Calculations on Nb at the Si position in quartz (SiO₂) in P3₂21 (charge -1, spin 1, about C2 symmetry, nucleus: O with 2 Si at 1.61 to 1.62 Å, 3.53 Å from the atom with the most spin, mean of 2 alike) with DD-PBE0 on HSE06 geometries yield a ¹⁷O Fermi contact term of -0.36 MHz, an anisotropic ¹⁷O hyperfine coupling constant b (A∥ = a + 2b) of -0.23 MHz, a quadrupolar coupling constant χ of oxygen-17 of -5.65 MHz and a spin-up minus spin-down electron count in the atom's Voronoi cell of 0.002 electrons.
Calculations on interstitial Hf in monoclinic HfO₂ in P2₁/c (charge -1, spin 1/2, about C1 symmetry, nucleus: O with 4 Hf at 2.14 to 2.28 Å, 3.55 Å from the atom with the most spin) with PBEsol on HSE06 geometries yield a ¹⁷O Fermi contact term of -2.52 MHz, an anisotropic ¹⁷O hyperfine coupling constant b (A∥ = a + 2b) of -3.23 MHz, a quadrupolar coupling constant χ of oxygen-17 of 0.26 MHz and a spin-up minus spin-down electron count in the atom's Voronoi cell of 0.039 electrons.
With r2SCAN on HSE06 geometries, we obtain for Y at the Al position in alpha-Al₂O₃ in R3̄c (charge +1, spin 1/2, about C1 symmetry, nucleus: O with 3 Al at 1.86 to 1.95 Å and 1 Y at 2.14 Å, 2.25 Å from the atom with the most spin) (remark: in a test radical the isotropic part was over 25% off the all-electron value) a ¹⁷O Fermi contact term of -47.0 MHz and an anisotropic ¹⁷O hyperfine coupling constant b (A∥ = a + 2b) of -34.4 MHz.